Ca$_3$Pd$_2$H$_7$ in No. 71 by r2SCAN+rVV10 => volumetric mass density 4.17 g/cm^3, cohesive energy 3.25 eV atom⁻¹, D(E$_F$) 0.176 per eV per atom
BaTaO$_3$ in No. 221 by GGA-PBEsol => volumetric mass density 9.02 g/cm^3, D(E$_F$) 0.23 per eV per atom
SrTc$_2$P$_2$ in No. 139 by r²SCAN => volumetric mass density 6.13 g/cm^3, E$_{hull}$ (compound itself excluded from the hull) -48 meV/atom, cohesive energy 5.06 eV atom⁻¹, D(E$_F$) 0.66 per eV per atom
K2SbAsSe4 in C2 by r2SCAN+rVV10 => volumetric mass density 3.88 g/cm^3, E$_{hull}$ (compound itself excluded from the hull) 21 meV/atom, cohesive energy 3.06 eV atom⁻¹